Calculations on the reaction RuO4 → RuO3* + O* at a full inhibitor layer of ethanethiol (bound by EtSH → C2H5S* + ½ H2; 6.3 per nm²) on clean Ru(0001) surface (1.57 nm² cell, gas at 10 Pa) with transition-state theory on rev-vdW-DF2//r²SCAN+rVV10 (remark: not checked against measurements; each molecule is taken to wait as the bound ion; from a constrained structure, not a true saddle; the adsorbed precursor is ionized, so this holds only at about one per cell; the inhibitors move aside, over an unknown barrier; the rate leaves out the wait in a deeper state, so may be far too fast; the top may be a constrained point on the way into the layer; with estimated vibrations) yield an Arrhenius activation energy for reaction from the adsorbed state (250 °C) of 1.05 eV and a log10 of the rate constant from the adsorbed state in s⁻¹ at 250 °C of 1.6. With r²SCAN-D4/SMD//B3LYP-D4 with 12 explicit outer waters, we obtain for [B(OH)3](aq) + HF ⇌ [BF(OH)2(H2O)](aq) (remark: not checked against measurements, and ωB97M-V/SMD's mean absolute error on binding constants is 1.8 log units) a decimal logarithm of the equilibrium constant K at 25 °C of 0.7. With r²SCAN-D4//ωB97X-D3(BJ), we obtain for the reactant complex of the gas-phase ligand exchange Cu(acac)2 + AlH3 → CuH(acac) + AlH2(acac) (doublet; acac: acetylacetonate) (remark: not checked against measurements) a relative enthalpy ΔH at 298 K (isolated reactants taken as zero) of -112.2 kJ/mol. Calculations on the band of the N-H stretch of hydrogen-bonded NH2 bonded to Mo and Si (one mode per cell) at the reacting site after the step Mo(CO)6 → Mo(CO)5* + CO on β-phase Si3N4 (0001) surface with areal densities of 6.0 NH2/nm² and 6.0 NH/nm² (1.5 nm² cell) with rev-vdW-DF2 (remark: the product may have lower forms) yield an average bond length for the stretching mode of 1.037 Å. With PBE0-D3(BJ)//ωB97X-D3(BJ), we obtain for the reaction of InCl3 with N2H4 to form In(NH2NH)Cl2 and HCl in the gas phase a ΔH of reaction at 298 K of 92.9 kJ/mol. Calculations on the reaction O-SiMe2(NMe2)* + O → O-SiMe(NMe2)(CH2)* + OH (hydrogen abstraction by a radical; following O-H* + SiMe2(NMe2)2 → O-SiMe2(NMe2)* + HNMe2; the grafted Si is bonded to one O of the surface) on α-cristobalite SiO2(101) with 4.9 single silanols per nm² (1.63 nm² cell) with ωB97M-V//r²SCAN+rVV10 (remark: not checked against measurements) yield a net reaction energy including product desorption, from separated reactants to separated products of 0.35 eV and a reaction energy from separated reactants to separated products, best site found of 0.06 eV. Calculations on the reaction MoO2Cl2 → MoO2Cl2* (between the inhibitors) at a full inhibitor layer of benzotriazole (bound by benzotriazole → C6H4N3* + ½ H2; 5.0 per nm²), less one molecule per cell, on clean TiN(100) (1.78 nm² cell, gas at 10 Pa) with transition-state theory on r²SCAN+rVV10 (remark: not checked against measurements; from a constrained structure, not a true saddle; the top may be a constrained point on the way into the layer; with estimated vibrations) yield a log10 of the reverse rate constant in s⁻¹ at 400 °C of -6.9 and a log10 of the reaction probability per surface collision at 400 °C of -10.7. With LAK on r²SCAN geometries, we obtain for an O atom (neighbours Ga at 1.86 Å (which has 4 O), Ga at 1.88 Å (3 O), In at 2.15 Å (5 O); 2.36 Å from the defect) at an O vacancy (charge +1; the missing O was bonded to 2 In and 1 Ga; nearest metals Ga at 1.7 Å, In at 2.3 Å, In at 2.3 Å, Ga at 3.3 Å and Zn at 3.3 Å) in a-InGaZnO4 at a low density of 4.75 g/cm³ (remark: not checked against measurements; a learned potential made the glass; this form is never the stable one in HSE06) an isotropic hyperfine interaction constant of the ¹⁷O nucleus of -123 MHz, a smallest-magnitude principal value of the ¹⁷O hyperfine tensor of -116 MHz, a ¹⁷O hyperfine coupling Ayy (intermediate-magnitude principal value) of -116 MHz and a largest-magnitude ¹⁷O A-tensor principal component of -136 MHz. With ωB97M-V/SMD//B3LYP-D4, we obtain for Ga-Sb bond breaking by HBr(aq) in GaSb modeled as a GaCl2(H2O)-SbH2 cluster (3 further explicit waters, etchant at 1 mol/L, its parts already together, a path on which the metal first binds the new group) (remark: this method missed its lab check; includes the metal's uptake of water; the metal may hold too few waters) an electronic energy of the first transition state relative to the separated reactants (Ga-Br forms and Ga-O breaks) of -21.0 kJ/mol, a ΔEel(INT1, bond intact, new non-aqua ligand on the metal) vs. separated reactants of -60.7 kJ/mol, a TS2 electronic energy (H transfer, vs. free reactants) of 22.2 kJ/mol, an electronic energy of the second intermediate (bond intact, new non-water ligand on the metal) relative to separated reactants of -10.7 kJ/mol, a relative electronic energy of TS3 (Ga-Sb scission, separated reactants set to zero) of 2.0 kJ/mol and an electronic energy ΔE of the product complex referenced to the free reactants of -50.1 kJ/mol. With r2SCAN, we obtain for non-polar orthorhombic (Pbcn) HfO2 with Al on 12.5% of the cation sites and compensating vacancies on 3.12% of the O sites, with the dopants clustered on neighbouring sites (stress-free, Hf28Al4O62 cell) (remark: not checked against measurements) an energy above the polar orthorhombic phase (Pca2_1) of 3.4 meV per formula unit. With ωB97M-V//PBE0-D3(BJ), we obtain for the gas-phase reaction Si(NMe2)3(OtBu) → Si(NMe2)2(OtBu) + NMe2 (remark: not checked against measurements) a BDE_298 of 426.5 kJ/mol, a reaction Gibbs energy, ΔrG, at T = 298 K and p = 1 bar of 363 kJ/mol, a reaction Gibbs energy, ΔrG, at T = 500 K and p = 1 bar of 320 kJ/mol and a reaction Gibbs energy, ΔrG, at T = 700 K and p = 1 bar of 278 kJ/mol. With r²SCAN+rVV10, we obtain for a 4-layer stack of BN in Ab Ca Ac Cb stacking (sites lettered from the bottom, anions in capitals) (remark: not checked against measurements) an areal binding energy per interlayer interface of 21.20 meV/Å², a potential step (top vacuum minus bottom vacuum) of 0.0 mV and an out-of-plane 2D polarization (positive upward) of 0.000 pC/m. Calculations on an isolated neutral Mn–Re atom pair (lowest electronic state found, relative to the separate atoms) with scalar-relativistic ωB97M-V (remark: not checked against measurements; lacks spin-orbit coupling, which matters here) yield an interaction energy at a separation of 1 Å of 128.1 eV, an interaction energy at a separation of 1.1 Å of 75.34 eV, an interaction energy at a separation of 1.2 Å of 43.84 eV, an interaction energy at a separation of 1.3 Å of 25.23 eV, an interaction energy at a separation of 1.4 Å of 14.50 eV and an interaction energy at a separation of 1.5 Å of 8.392 eV. With r²SCAN+rVV10//rev-vdW-DF2, we obtain for HCHO/CoSi(100) with mixed Co/Si termination (remark: the same calculation in rev-vdW-DF2 missed its lab check on binding energies; the slab's lower magnetic state isn't used) a G_ads (harmonic), 10 Pa, 200 °C of -0.43 eV, a G_ads (harmonic), 10 Pa, 300 °C of -0.17 eV and a G_ads (harmonic), 10 Pa, 400 °C of 0.08 eV. Calculations on the second transition state in the aqueous cleavage of the Si-C bond of Si(OH)3-CH2SiH3 (a cluster model of SiC or SiCO) by F⁻ (1 further explicit water, etchant at 1 mol/L, associative path; at this point: Si-C breaks and H transfer) with B3LYP-D4/C-PCM yield a r(Si–C_leaving) of 2.833 Å and a magnitude of the imaginary wavenumber of 293 1/cm. Calculations on an O atom (neighbours Zn at 1.85 Å (which has 4 O), In at 2.05 Å (4 O), In at 2.14 Å (6 O); 3.28 Å from the defect) at an O vacancy holding one H (charge +1; as H on metal; the missing O was bonded to 2 In and 1 Ga; nearest metals In at 2.0 Å, In at 2.4 Å, Ga at 2.4 Å, Ga at 3.2 Å and Zn at 3.5 Å) in amorphous In-Ga-Zn oxide (In:Ga:Zn = 3:1:2) with HSE06 on r²SCAN geometries (remark: such values missed their lab check; a learned potential made the glass) yield a ¹⁷O quadrupole coupling C_Q (eQV_zz/h) of 5.32 MHz and an electric field gradient asymmetry parameter of 0.64. With LDA, we obtain for t-phase HfO2 (P42/nmc) with 6.25% Y (cation-site basis) and 1.56% compensating O vacancies (O-site basis) (clamped to the polar phase's (111) plane at +1% biaxial strain, in its own lowest orientation, one quasi-random Hf30Y2O63 cell) (remark: not checked against measurements; the tetragonal cell is distorted, and is tetragonal only on average) an average ion-clamped dielectric constant ε∞ of 5.11. Calculations on CH3NH(a) → CH3N(a) + H(a) on NiAl(110)-Al/Ni with rev-vdW-DF2 (remark: not checked against measurements) yield a reaction energy for separately adsorbed reactants and products of -0.26 eV. With r²SCAN+rVV10, we obtain for the etch step (*Si)(*SiH)2SiH + HF(g) → (*SiH)2SiHF + *SiH (HF breaking the Si-Si back bond) on H-Si(110) surface with each top Si atom singly terminated (1.25 nm² cell) (remark: this method missed its lab check on barriers) an activation barrier relative to the adsorbed reactants of 1.82 eV, a saddle-point energy relative to the separated-reactant asymptote of 1.69 eV and a reverse activation barrier of 2.34 eV. Calculations on the reaction [CH3S]* + Hf(NMe2)4 → NMe2* + [CH3S]Hf(NMe2)3 (Hf(NMe2)4 = tetrakis(dimethylamido)hafnium) at a full inhibitor layer of methanethiol (bound by MeSH + OH* → CH3S* + H2O; 3.3 per nm²) on a-HfO2 with an OH site density of 6.7 sites/nm² (1.19 nm² cell) with HSE06-D3(BJ)//r²SCAN+rVV10 (remark: not checked against measurements; one patch of a glass that a learned potential made; the separated products may be too high) yield a net reaction energy with reactants and products at infinite separation of -0.03 eV. With r²SCAN+rVV10, we obtain for a freestanding (100)-oriented tetragonal Hf0.5Zr0.5O2 (P42/nmc) thin film with a thickness of 8 cation layers (indexed on a 3.6 × 3.6 × 5.2 Å cell, Hf and Zr in alternate planes, with 3 × (O replaced by NH) on each face per 37 Å² cell) (remark: not checked against measurements; it may have no barrier to the lower form; only metastable) a mean bond length of N bound to 4 cations (inside the film) of 2.17 Å and a mean Bader charge of N bound to 4 cations (inside the film) of -1.68 e. With r2SCAN, we obtain for the fcc Ir(111) / D022 Al3Ti(112) junction (listed from the bottom up, matched at 13:3 surface cells, strained by up to 2.3%, each crystal's close-packed rows turned from the last one's by 21°) (remark: an idealized interface) an interlayer spacing between the lower Ir and the upper Al3Ti of 2.18 Å, a shortest Ir–Al bond across the interface of lower Ir and upper Al3Ti of 2.43 Å and a shortest Ir–Ti bond across the interface of lower Ir and upper Al3Ti of 2.39 Å. Calculations on a substitutional indium impurity at the gallium site in zinc-blende gallium monophosphide [F-43m] (neutral) with r²SCAN + T-matrix and Boltzmann transport (remark: this method missed its lab check) yield a defect concentration at which κ_latt(300 K) is 10% below its defect-free value of 4.4e+18 cm^-3 and a defect concentration at which κ_latt(300 K) is 50% below its defect-free value of 9.6e+19 cm^-3. Calculations on interstitial C next to interstitial O in 4H-SiC [P63mc] (4H polytype, charge +1, spin 1/2, about Cs symmetry, nucleus: C with 1 O at 1.46 Å, 1 C at 1.48 Å and 2 Si at 1.86 Å, 1.48 Å from the atom with the most spin) with r²SCAN on HSE06 geometries yield a spin density integrated over the atom's Voronoi cell of 0.031 electrons. Calculations on barium-doped Hf0.5Zr0.5O2, monoclinic P21/c polymorph, 3.12% cation-site substitution, 1.56% of O sites vacant as compensation (stress-free, one quasi-random Zr16Hf15BaO63 cell) with LDA (remark: not checked against measurements) yield a pseudocubic lattice parameter, shortest axis of 5.066 Å, a median of the three pseudocubic lattice parameters of 5.187 Å and a longest edge of the pseudocubic cell of 5.233 Å. With harmonic transition-state theory on RPBE//rev-vdW-DF2, we obtain for the reaction Al(CH2CHCH2)Cl2* → AlCl2* + CH2CHCH2* on Al/Co-terminated CoAl(110) (remark: the saddle has no imaginary mode on a rigid slab) a log₁₀ of the forward rate constant kf (s⁻¹) at 200 °C of 12.7, a log₁₀ of the forward rate constant kf (s⁻¹) at 300 °C of 12.6, a log₁₀ of the forward rate constant kf (s⁻¹) at 400 °C of 12.6, a lg(k_rev/s⁻¹) at 300 °C, site-normalised, unit coverages of 10.7 and a reactive sticking coefficient at 300 °C (log10) of 0.0. With RPBE, we obtain for a sulfur substitutional in Co (cobalt metal) [Fm-3m] (remark: this method missed its lab check) a ΔEf at a hydrostatic volume change ΔV/V0 = -1.5% of 18 meV, a ΔEf at a hydrostatic volume change ΔV/V0 = +1.5% of -20 meV, a formation energy relative to the unstrained crystal at -2% biaxial strain in the (111) plane of 11 meV, a formation energy relative to the unstrained crystal at +2% biaxial strain in the (111) plane of -65 meV, a formation energy change ΔE_form (uniaxial stress ∥ [100], -1% strain) of 0 meV and a formation energy change ΔE_form (uniaxial stress ∥ [100], +1% strain) of -6 meV. Calculations on an added nitrogen atom in amorphous TaN (in one cell, at the highest saddle of the easiest endless path, with nearby atoms Ta 1.96, Ta 2.29, Ta 2.36 Å away, without zero-point energy) with r2SCAN (remark: not checked against measurements; the glass itself settled at a site, which makes this unsure; a most stable site has a host atom moved to another place, and a lower one may have been missed; exchange with the host's own atoms wasn't searched, and may be easier; for H in metallic glasses such barriers are mostly above the measured ones; a learned potential made the glass) yield a diffusivity activation energy (Ea) of 2.62 eV. With transition-state theory on r²SCAN+rVV10, we obtain for the reaction [C4H10O3P]* + MoCl5 → Cl* + [C4H10O3P]MoCl4* at a full inhibitor layer of butylphosphonic acid (bound by BuPO3H2 → PC4H10O3* + ½ H2; 5.4 per nm²), less one molecule per cell, on bare W(110) (1.48 nm² cell, gas at 10 Pa) (remark: not checked against measurements; from a constrained structure, not a true saddle; the adsorbed precursor is ionized, so this holds only at about one per cell; the reference layer relaxed to a lower form; the top may be a constrained point on the way into the layer; with estimated vibrations) an Arrhenius activation energy for reaction from the adsorbed state (400 °C) of 0.17 eV, a log10(ν / s⁻¹) of the reaction out of the adsorbed state at 400 °C of 11.4, a log10 of the rate constant from the adsorbed state in s⁻¹ at 400 °C of 10.1 and a log10 of forward reaction events per site per second at 400 °C, disregarding the reverse reaction of 4.1. With r2SCAN, we obtain for an O atom (of a hydroxyl; neighbours Zn at 2.05 Å (which has 4 O), In at 2.11 Å (4 O); H at 0.977 Å; 0.98 Å from the defect) at an O vacancy holding two H (charge +2; as one H on metal and a hydroxyl; the missing O was bonded to 4 In; nearest metals In at 1.9 Å, In at 2.2 Å, In at 2.3 Å, In at 2.3 Å and Zn at 3.5 Å) in amorphous indium-zinc oxide (1:1 In:Zn) (remark: not checked against measurements; a learned potential made the glass; without the cell's charged background, about 0.2 eV higher per unit of positive charge; with the core hole its sign may differ) an initial-state ΔBE(O 1s) vs. the O mean in the defect-free film of 1.05 eV and an initial-state ΔBE(O 1s) vs. the same atom without the defect of 1.05 eV. With r²SCAN on r²SCAN+rVV10 geometries, we obtain for reacted acetylacetone (enol) (split into C5H7O2 (on Mo) and H (on Mo)) on Mo(110)-(2×1) with 0.5 ML of O in threefold hollow sites (coverage 0.89 per nm²) (remark: other products may be lower) an adsorbate-modified work function of 3.80 eV. Calculations on the transition state of the gas-phase reaction Ru(dmbd)(CO)2 + C6H5OH → RuH(OC6H5)(dmbd)(CO)2 (singlet path; second reactant: a molecular model of a phenolic hydroxyl; surface modeled: an oxidised carbon mask, or a resist; dmbd: 2,3-dimethylbutadiene) with ωB97X-D3(BJ) yield a magnitude of the imaginary wavenumber of 1118 1/cm and a q_Hirshfeld (first reactant fragment) of 0.27 e.